Simulation summary

Compound & Symmetry & Case & Theory & Result & experimental value \\
\hline
Mo2CsBr6Cl & I4_1/amd & - & r2SCAN+U+rVV10 & density 4.68 g/cm³; energy above competing phases 62 meV/atom & - \\
OsTaSi & Pnma & - & r²SCAN & density 14.95 g/cm³; cohesive energy 7.52 eV/atom; states at Fermi level 0.57 per eV per atom & - \\
P2S8 & P1 & - & r2SCAN+D4 & density 2.18 g/cm³; energy above competing phases 87 meV/atom & - \\
PtRhLuLi & F-43m & - & r²SCAN & density 12.30 g/cm³; energy above competing phases 50 meV/atom; cohesive energy 5.06 eV/atom; states at Fermi level 0.29 per eV per atom & - \\
L12 MnPd3 & Pm-3m & - & r²SCAN & density 10.46 g/cm³; energy above competing phases -1 meV/atom; cohesive energy 4.24 eV/atom; states at Fermi level 0.79 per eV per atom & - \\
Mn10K3Ge2As5 & P4mm & - & r²SCAN & density 4.60 g/cm³; energy above competing phases 33 meV/atom; cohesive energy 3.30 eV/atom; states at Fermi level 0.27 per eV per atom & - \\
Tl2Ag2TeS & Pmn21 & - & r2SCAN+rVV10 & density 8.73 g/cm³; energy above competing phases 20 meV/atom; cohesive energy 3.01 eV/atom & - \\
V4CrC4 & I4/m & - & r²SCAN & density 5.66 g/cm³; energy above competing phases -1 meV/atom; cohesive energy 6.39 eV/atom; states at Fermi level 0.39 per eV per atom & - \\
wurtzite MgSe & P6_3mc & - & r2SCAN+rVV10 & density 3.29 g/cm³; energy above competing phases 19 meV/atom; cohesive energy 3.71 eV/atom & MgSe (halite type, Fm-3m): density = 4.27 g/cm³; MgSe (phase not stated): cohesive energy = 3.43 eV per atom (heats of formation) \\
Zn3Ru2La & P6/mmm & - & r²SCAN & density 8.69 g/cm³; cohesive energy 3.68 eV/atom; states at Fermi level 0.64 per eV per atom & - \\
GaIrTaLi & F-43m & - & GGA-PBE & density 12.80 g/cm³; energy above competing phases -99 meV/atom; cohesive energy 5.50 eV/atom & - \\
CaMgRhH5 & Imm2 & - & r²SCAN & density 3.47 g/cm³; energy above competing phases 26 meV/atom; cohesive energy 3.12 eV/atom & - \\
Li3BN2 & R-3m & - & r²SCAN & density 1.81 g/cm³; cohesive energy 4.32 eV/atom & Li3BN2 (α, tetragonal, P42212): density = 1.75 g/cm³ (experimental density) \\
Li4TeO5 & I4/m & - & r2SCAN+rVV10 & density 4.36 g/cm³; energy above competing phases 22 meV/atom; cohesive energy 4.26 eV/atom & - \\
GaMgLiH6 & P-1 & - & r²SCAN & density 1.88 g/cm³; cohesive energy 2.40 eV/atom & - \\
VSn3Sr4O12 & P2_1 & - & r2SCAN+U & density 6.11 g/cm³; energy above competing phases 24 meV/atom & - \\
SiNCl & Pca21 & - & GGA-PBE & density 2.16 g/cm³; energy above competing phases -12 meV/atom; cohesive energy 4.93 eV/atom & - \\
TlAsS2 & P-1 & spin-unpolarized & r2SCAN+rVV10 & density 5.50 g/cm³; cohesive energy 3.19 eV/atom & TlAsS2 (phase not stated): density = 5.53 g/cm³ \\
ThNdGeP & I4_1md & - & r²SCAN & density 7.41 g/cm³; energy above competing phases 10 meV/atom; states at Fermi level 0.19 per eV per atom & - \\
VTiCN & P4/mmm & - & r²SCAN & density 5.57 g/cm³; energy above competing phases 67 meV/atom; cohesive energy 6.65 eV/atom; states at Fermi level 0.32 per eV per atom & - \\
antiperovskite InLa3N & Pm-3m & - & r²SCAN & density 6.67 g/cm³; cohesive energy 4.83 eV/atom; states at Fermi level 0.44 per eV per atom & density = 6.821 g/cm³ (cubic, calculated from X-ray lattice parameter) \\
LaRuGe3 & I4mm & - & GGA-PBE & density 7.50 g/cm³; energy above competing phases -45 meV/atom; cohesive energy 5.06 eV/atom; states at Fermi level 0.42 per eV per atom & - \\
KLaO2 & R-3m & - & r2SCAN+rVV10 & density 4.76 g/cm³; energy above competing phases -115 meV/atom; cohesive energy 5.62 eV/atom & density = 4.68 g/cm³ (α-NaFeO2 type, powder, directly measured, not X-ray density) \\
tetragonal SnO & - & - & r2SCAN+rVV10 & density 6.52 g/cm³; energy above competing phases 39 meV/atom; cohesive energy 4.58 eV/atom & density = 6.5 g/cm³, cohesive energy = 837.1 kJ/mol, or 4.338 eV per atom (enthalpy of atomisation at 298.15 K) \\